Calculated properties

| compound | space group | functional | remark | total magnetic moment per atom [Bohr magnetons per atom] |
|---|---|---|---|---|
| Mn2PtTe | Cmme, no. 67 | r²SCAN | - | 0.00 |
| SrMnO3 | Pm-3m | r²SCAN | - | 0.00 |
| ZnTh(BO3)2 | P-421m, no. 113 | LDA | - | 0.00 |
| Cr3O2 | Cccm | r²SCAN | - | 0.00 |
| LaCo8Br | P-3, no. 147 | r²SCAN | the magnetic order is undecided | 1.35 |
| Co7Si3 | R-3m, no. 166 | r²SCAN | - | 0.88 |